Calculated properties

Within a learned potential, on a structure that it relaxed and DFT didn't, Ti6AlSn in #187 (partner: Zn(0001), face: (0 0 1)) is found to have an interfacial work of adhesion to (0001)-oriented zinc, with both relaxation and energies from an ML potential rather than DFT of 2.53 J/m² and a wetting ratio with Zn(0001) from a machine-learned potential (structure relaxed with that potential, not with DFT) of 2.102.